Q: What does HSE give for a NSb₂Sr₄(100) slab (#139) (10.0 Å thin film)?
A: The work function is 3.8 eV.

Q: What does r²SCAN give for a Co₂Ti₂Y(100) slab (#139) (4.1 Å thin film)?
A: The work function is 2.7 eV.

Q: What does r²SCAN give for an AuIn₂NiPd(11-20) slab (#156) (6.5 Å thin film)?
A: The work function is 4.5 eV.

Task: estimate the r²SCAN+rVV10 result for a Heusler NbNi₂Sn(110) slab (10.8 Å thin film).
Answer: work function 4.7 eV